Simulation summary

- Pd2Al3 (P-3m1), free-standing 3 nm thick (10-10) film, 25 atomic layers, both faces Al-terminated, 300 K, current along [1-210], by projection on atomic spheres: r2SCAN proportion of conductance from surface states in the ballistic limit (weight within 5 Å of the surface exceeding 75%) 0.0 %
- Co (P63/mmc), free-standing 3.96 nm thick (0001) film, 20 atomic layers, 300 K, current along [11-20], by projection on atomic spheres: PBEsol proportion of conductance from surface states in the ballistic limit (weight within 5 Å of the surface exceeding 75%) 1 %
- TaP (I41md), unsupported (112) film with a thickness of 3.04 nm, made, 28-atomic-layer film with inequivalent surfaces, Ta termination on top, at 300 K, current parallel to [1-10], atomic-sphere projection: r2SCAN (remark: magnetic here, unlike the bulk, perhaps spuriously; functionals differ widely on its moments) proportion of conductance from surface states in the ballistic limit (weight within 5 Å of the surface exceeding 75%) 55 %
- Ta2N (P-3m1), unsupported (0001) film with a thickness of 2.94 nm, made, conduction along [11-20] at 300 K, partitioned by atomic-sphere projection weights, slab of 18 atomic layers cleaved to leave Ta 1.26 Å above the underlying N plane on each face: r2SCAN proportion of conductance from surface states in the ballistic limit (weight within 5 Å of the surface exceeding 75%) 1 %